Calculated properties

hexagonal HfNSTi (P63mc) by mBEEF -> heat of formation -1.6 eV atom⁻¹
tetragonal Co3Fe2Mn (P4/mmm) by TM -> density of states within about 0.2 eV of the Fermi energy 0.280 states/eV per atom, spin polarization near the Fermi level 40.90 %, max. atomic spin moment ms 3.213 Bohr magnetons
TiTa2VC2 (Pm) by PET-OMAD-S (machine-learned potential) (remark: without LO-TO splitting) -> highest Γ-point phonon frequency 729 cm-1
tetragonal Mg2NbPd3 (P4/mmm) by optB86b-vdW (remark: without LO-TO splitting) -> highest Γ-point phonon frequency 291 cm-1
trigonal Ca3SSe2 (P-3m1), fixed Sr3SSe2 cell by r2SCAN -> nearest-neighbor distance averaged over all atoms 3.090 Å, average nearest-neighbor distance at the 6-coordinate Ca site 3.101 Å
Hf2CO (I41/amd) by HSE12s+SOC -> theoretical energy gap 0.0 eV
tetragonal Cl4CsGeRb (I4mm), +2% [110] uniaxial strain, lateral dimensions fixed by r2SCAN -> strain energy Es 1.325 meV/atom, axial stress under uniaxial loading (tensile positive) 0.633 GPa
tetragonal Ba2NSbSr (P4/mmm) by LDA (remark: without LO-TO splitting) -> highest Γ-point phonon frequency 160 cm-1